DFT results

formula & space group & case & theory & remark & result \\
\hline
ZrTi2PdNi3P4 & Pm & +3% biaxial strain in the (001) plane, other dimensions held & CHGNet 0.3.0 (machine-learned potential) & - & elastic strain energy 20.51 meV per atom; mean in-plane stress σ$_∥$ (positive = tensile) 6.980 GPa \\
Sc$_2$Pd$_2$Pb & P4/mbm, tetragonal & under biaxial strain of -1.5% in the (110) plane & PET-OMAD-S (machine-learned potential) & - & elastic strain energy 3.706 meV per atom; mean in-plane stress σ$_∥$ (positive = tensile) -2.114 GPa \\
Ba$_2$In$_2$O$_5$ & Ima2, orthorhombic & under biaxial strain of +1% in the (001) plane & r2SCAN meta-GGA & - & elastic strain energy 1.752 meV per atom; mean in-plane stress σ$_∥$ (positive = tensile) 1.841 GPa \\
Y$_6$ScGaN$_8$ & P2/m, monoclinic & under biaxial strain of +3% in the (001) plane & MACE-MPA-0 (machine-learned potential) & - & elastic strain energy 25.14 meV per atom; mean in-plane stress σ$_∥$ (positive = tensile) 9.174 GPa \\
WCo$_3$Si$_5$ & I$\bar{4}$m2, tetragonal & under biaxial strain of +1.6% in the (001) plane & PET-MAD-S 1.6 (machine-learned potential) & - & elastic strain energy 5.726 meV per atom; mean in-plane stress σ$_∥$ (positive = tensile) 4.328 GPa \\
Sb2InSn & P4/mmm & -3% biaxial strain in the (001) plane & r2SCAN meta-GGA & doubtful & elastic strain energy 26.78 meV per atom \\
C$_3$H$_{12}$AlN & R3m, rhombohedral & (11$\bar{2}$0) biaxial strain, ε$_∥$ = +3.6%, ε$_⊥$ = 0 & DFT-LDA & - & elastic strain energy 1.414 meV per atom; mean in-plane stress σ$_∥$ (positive = tensile) 0.645 GPa \\
IrMn & P4/mmm & +3.6% shear strain between [110] and [001] & MACE-MPA-0 (machine-learned potential) & - & elastic strain energy 8.957 meV per atom; σ$_{shear}$ 5.821 GPa \\
ZrSe$_3$ & P2$_1$/m, monoclinic & (001) biaxial strain, ε$_∥$ = +3%, ε$_⊥$ = 0 & GFN1-xTB (tight binding) & - & elastic strain energy 15.62 meV per atom; mean in-plane stress σ$_∥$ (positive = tensile) 3.498 GPa \\
K2TeBrCl5 & I4mm & +2.4% uniaxial strain along [100], other dimensions held & DFT (PBEsol) & - & elastic strain energy 0.205 meV per atom; uniaxial stress (+ tensile, − compressive) 0.513 GPa \\
Zn2PN3 & Cmc21 & +2% biaxial strain in the (001) plane & PET-OMAD-S (machine-learned potential) & - & elastic strain energy 9.569 meV per atom; mean in-plane stress σ$_∥$ (positive = tensile) 7.117 GPa \\
InGa$_5$P$_2$As$_4$ & Pm, monoclinic & under biaxial strain of +2.4% in the (001) plane & PET-OMAD-S (machine-learned potential) & - & elastic strain energy 11.37 meV per atom; mean in-plane stress σ$_∥$ (positive = tensile) 3.192 GPa \\